Simulation summary

θ-CuAl₂ (211) twin boundary with Ta replacing Cu, areal solute density 1.36 atoms/nm²; r²SCAN (remark: not checked against measurements; may include another fault beside the boundary; a lower, rearranged form isn't counted); segregation energy from the same sort of site in bulk CuAl2 (negative if bound) (most stable site): -0.89 eV